compound  space group  system  theory  cell volume per atom [A^3/atom]
Co3Ir  P4/mmm  -  PET-OMat-S (machine-learned potential)  11.9
orthorhombic Al2InAs3  #21  -0.8% strain applied along the [010] axis  GGA-PBEsol  24.4
monoclinic Rb2N2O3Se2S  #6  -0.8% isotropic strain within the (001) plane  MACE-MPA-0+D3(BJ) (machine-learned potential)  23.5
tetragonal Pb3ZnO4  #99  +0.5% strain applied along the [100] axis  r²SCAN+rVV10  17.9
CoNiAl2  P4/mmm  -1.2% biaxial strain in the (100) plane  EAM (force field)  11.5
chalcopyrite SnZnP2  -  -  CHGNet 0.3.0 (machine-learned potential)  23.2
hexagonal Cu5Ca  #191  -  GGA-PBEsol  14.5
monoclinic Ga2In2SiO8  #12  -  GGA-PBE  12.5